DFT results

Task: estimate the BLYP+D3 result for an ordered Ga0.5Al0.5Sb(11-20) slab (P3m1) (6.6 Å thick film).
Answer: electron affinity (EA) 3.87 eV

Q: What does LDA give for a SnSi2Ge3(11-20) slab (P3m1) (hydrogen-terminated film, 8.1 Å thick)?
A: The electron affinity (EA) is 3.46 eV.

Task: estimate the PBE+D4 result for an AuNaTe(11-20) slab (P63/mmc) (9.4 Å thick film).
Answer: electron affinity (EA) 3.18 eV

Task: estimate the PW91 result for an atomically thin sheet of ZrHf2Se3S3.
Answer: electron affinity (EA) 5.14 eV

Q: What does r2SCAN+D3(BJ) give for an In6SbAs2P3(10-10) slab (P31m) (13.0 Å thick film)?
A: The electron affinity (EA) is 3.94 eV.

Q: What does LDA give for a tantala(0 1 0) slab (Cmmm) (13.0 Å thick film)?
A: The electron affinity (EA) is 5.06 eV.
In the lab, Ta2O5 (phase not stated) shows an electron affinity of 3.3 eV.

Task: estimate the PBEsol result for the (110) surface of rock-salt PbTe (Fm-3m) (9.1 Å film).
Answer: electron affinity (EA) 3.93 eV
When PbTe (cubic, Fm-3m) is measured, the electron affinity is 4.6 eV (298 K).

Q: What does rev-vdW-DF2 give for an atomically thin sheet of SnSSe (remark: doubtful)?
A: The electron affinity (EA) is 5.45 eV.